{"compound": "epitaxial Os strained to the in-plane lattice of Cu(110)", "method": "PBEsol", "remark": "the same calculation in r2SCAN+rVV10 missed its lab check on wetting", "energy per atom to add ML 3, referenced to strain-free bulk metal [eV]": 0.93}
{"compound": "transition state of the gas-phase oxidative addition Rh(acac) + CH4 → RhH(acac)(CH3)", "system": "triplet path; acac: acetylacetonate", "method": "ωB97X-D3(BJ)", "interatomic distance R(C-H) of the cleaving bond [Å]": 1.72, "Mayer bond order of the breaking C–H bond": 0.26, "forming Rh–C bond length [Å]": 2.06, "forming-bond Rh-C Mayer BO": 0.84, "forming Rh–H bond length [Å]": 1.56, "forming-bond Rh-H Mayer BO": 0.74}
{"compound": "5-layer stack of WS2 in AbA CaC BcB CaC AcA stacking", "system": "stacking written from the bottom layer up, anion sites capitalized", "method": "rev-vdW-DF2 with spin-orbit coupling", "remark": "not checked against measurements", "CBM energy at 0.53 of the distance from Γ to K, referenced to the top-surface vacuum level [eV]": -4.413, "projected weight of the lowest-energy conduction band state on layer 1 from the bottom [%]": 5, "projected weight of the lowest-energy conduction band state on layer 2 from the bottom [%]": 23, "projected weight of the lowest-energy conduction band state on layer 3 from the bottom [%]": 45, "projected weight of the lowest-energy conduction band state on layer 4 from the bottom [%]": 23, "projected weight of the lowest-energy conduction band state on layer 5 from the bottom [%]": 4}
{"compound": "bond scission of adsorbed AlH₃I that gives AlH₃* and I* on copper (111)", "method": "harmonic transition-state theory on r2SCAN+rVV10//rev-vdW-DF2", "remark": "the same calculation in rev-vdW-DF2 missed its lab check on barriers", "log10 of the reverse rate constant in s⁻¹ at 300 °C, per site at unit coverages": 10.1}
{"compound": "single N-for-O substitution in amorphous-phase Ga₂O₃", "system": "site: O, original bonds: O–Ga 1.83 Å, O–Ga 1.93 Å, O–Ga 1.95 Å", "method": "HSE06", "remark": "a learned potential made the glass; not checked against measurements, and a related check on crystals missed; a single hole may be bound too weakly; one site in one model", "effective U of the defect [eV]": -0.44}
{"compound": "a-InZnO (In:Zn = 1:2)", "system": "In atom (bonded to 6 O at 2.12 to 2.23 Å), sample 2, generated by quenching, no defect introduced", "method": "r2SCAN with semicore states", "remark": "such values missed their lab check, which had only other elements; a learned potential made the glass; the sign means little, as η is near 1", "QCC C_Q for In-115 [MHz]": 132}
{"compound": "orthorhombic LaNiSi₂", "space_group": "Cmcm", "system": "r2SCAN cell and atomic positions, with b > a > c", "method": "LAK", "Sharvin conductance per unit area through the (111) plane [×10¹⁵ S/m²]": 0.529}
{"compound": "clean In₂O₃(111) surface of the bixbyite phase", "system": "reaction InCl3* + N2H4(g) → InCl3(N2H4)* at a top In atom (originally bonded to 5 O), surface unit cell of 1.78 nm²", "method": "HSE06-D3(BJ)//r2SCAN+rVV10", "remark": "not checked against measurements; a state may be metastable; the last uptake includes an O atom's return to its site", "ΔE_rxn for the ligand-uptake step [eV]": -1.28}
{"compound": "post-reaction complex of the ligand exchange GeCl₄ + AlH₃ → GeHCl₃ + AlH₂Cl in the gas phase", "system": "singlet state", "method": "PBE0-D3(BJ)//ωB97X-D3(BJ)", "remark": "not checked against measurements", "ΔH_298 with respect to the isolated reactants [kJ mol⁻¹]": -139.7}
{"compound": "the reaction HCN* → CN* + H* on Ni(111)", "method": "r2SCAN+rVV10//rev-vdW-DF2", "remark": "not checked against measurements", "surface reaction energy ΔE, each adsorbate in its own cell [eV]": -0.06}
{"compound": "bare TiN(100)", "system": "reaction [C2H6N]* + MoCp2H2 → H* + [C2H6N]MoH(C5H5)2 (MoCp2H2 = bis(cyclopentadienyl)dihydridomolybdenum) at a full inhibitor layer of bis(dimethylamino)dimethylsilane (bound by SiMe2(NMe2)2 → SiC4H12N* + C2H6N*; 1.1 per nm²), 1.78 nm² cell", "method": "optB88-vdW//r2SCAN+rVV10", "remark": "not checked against measurements; from a constrained structure, not a true saddle; its electronic state is in doubt; the true top may be higher", "energy barrier with respect to the adsorbed state [eV]": 2.88}
{"compound": "CsCl-type RuAl(110) / Si-terminated fluorite NiSi2(111) junction", "system": "listed from the bottom up, strained by up to 1.4%, each crystal's close-packed rows turned from the last one's by 9°", "method": "RPBE", "remark": "the same calculation in r2SCAN missed its lab check; an idealized interface", "work of adhesion (W_adh) between the lower RuAl slab and the upper NiSi₂ slab [J/m²]": 2.55}
{"compound": "B in place of one Si atom in the top plane of the Ni/Si-terminated NiSi(010) surface", "system": "axes b < a < c", "method": "rev-vdW-DF2", "remark": "this method missed its lab check on pure metals; run without spin, though it may be magnetic", "ΔE_sub (B from BH₃(g) − 3/2 H₂(g), Si to Si(s)) [eV]": -0.13, "seg. energy (ref. like site at depth 5.0 Å, negative favors this site) [eV]": -0.25}
{"compound": "amorphous InGaZnO4 of low density (4.75 g/cm³)", "system": "O atom (bonded to 1 In, 1 Ga and 1 Zn; 3.73 Å from the defect) at interstitial H (charge +1; as a hydroxyl; nearest metals Ga at 2.2 Å, Zn at 2.3 Å, Zn at 2.4 Å, In at 3.1 Å and Ga at 3.1 Å)", "method": "LAK on r2SCAN geometries", "remark": "such values missed their lab check; a learned potential made the glass; includes a lasting rearrangement of the glass", "NQCC C_Q for ¹⁷O [MHz]": 5.39}
{"compound": "an adlayer of Cp on Co(0001)", "system": "1.33 nm² cell", "method": "r2SCAN+rVV10//rev-vdW-DF2", "remark": "not checked against measurements", "average formation energy per adsorbed species at 0.8 per square nanometre, relative to CH₄ and H₂ in the gas phase [eV]": 4.93}
{"compound": "gaseous Pt(MeCp)(CH3)2(OOH)", "method": "ωB97X-D3(BJ)", "electric dipole moment [D]": 3.27}